monoclinic BaFeN3 in C2/m, (010)-oriented surface, 4.4 Å thin film / PBEsol / surface energy γ 0.46 J/m²
monoclinic TiAgIn in C2/m, (100)-oriented surface, 14.3 Å thin film / PBEsol / calculated E_gap 0.00 eV